DFT results

OsLi2O5 in #107, (110) slab by DD-RSH-CAM, with the vacuum from r²SCAN+rVV10 → E_vac − E_VBM (DD-RSH-CAM) 9.31 eV, E_vac − E_CBM (DD-RSH-CAM) 5.29 eV
PbHgP14 in #62 by r2SCAN → ΔEf -0.1 eV atom⁻¹
CuI, doped with 10^17 cm⁻³ Zn, grown at 350 °C with anion share 0.77 by HSE (33% exact exchange) defect energies in mass action → log₁₀ of the free-hole density nh in cm⁻³ 20.18
Ga2Th in #129 by PBE → theoretical density 9.04 g/cm^3, E_hull (compound itself excluded from the hull) 205 meV atom⁻¹, atomization energy per atom 4.28 eV atom⁻¹, DOS at the Fermi level 0.48 per eV per atom
Li2MgCl4 in Imma by r2SCAN → theoretical density 2.12 g/cm^3, E_hull (compound itself excluded from the hull) -3 meV atom⁻¹, atomization energy per atom 3.55 eV atom⁻¹
PdBa3O in #167, (10-14) slab by r²SCAN+rVV10 → surface energy per unit area 0.5 J m-2
Ni2SrGe2 in #139 by PBE → mean atomic volume 18 Å³/atom
Mg2Sc in #194 by r2SCAN → maximum on-site magnetic moment 0.33 μB, spontaneous magnetization 0.09 T, Fermi-level spin polarization magnitude 32 %, energy change from FM to the most stable non-FM ordering 1 meV per magnetic atom
WRaS4 in #82 by HSE06 → calculated minimum vertical gap between the valence and conduction bands 2.86 eV
VCrSe2Cl2 in #25 by r²SCAN+rVV10 → calculated band gap Eg 0.0 eV
AlZn3NaS5 in #31 by HSE06 → calculated band gap Eg 3.1 eV
ballistically displaced Tl in GaAs subjected to +1.5% strain by VASP (LDA) → incident-electron energy threshold for knock-on damage 633 keV, FP formation energy 4.97 eV, return barrier 0.160 eV, Ω_rel (pair) -0.589 Å^3